DD-r2SCANH run on α-rhombohedral B, P on a lattice site (7-fold site), substitution level 1/48 finished: theoretical largest eigenvalue gap in the neighborhood of the Fermi level = 1.572 eV, theoretical electronic gap between occupied and empty levels = 1.572 eV; vs experiment: undoped B (phase not stated): band gap 1.55 eV (298 K)